Computed values

| compound | method | remark | thermochemical threshold energy at 0 K [eV] |
|---|---|---|---|
| gas-phase dissociative electron attachment e⁻ + SnCl3(NEtMe) → SnCl3⁻ + NEtMe | B2GP-PLYP-D3(BJ)//ωB97X-D3(BJ) | not checked against measurements | -1.58 |